Compound, Symmetry, Case, Theory, Remark, E_surf [J/m2]
FeMn, P-3m1, "(10-10) surface plane, 8.5 Å film", MACE-MPA-0 (machine-learned potential), -, 3.0
LaCaSi2, Cmcm, "(001) surface plane, 16.4 Å film", r2SCAN+D3(BJ), -, 1.2
CrV5, Cmmm, "(100) surface plane, 8.3 Å film", PET-OMat-S (machine-learned potential), -, 2.5
Zn2La3Sr, P4/mmm, "(101) surface plane, 10.9 Å film", HSEsol, doubtful: it includes the strain energy of another functional's geometry, 0.8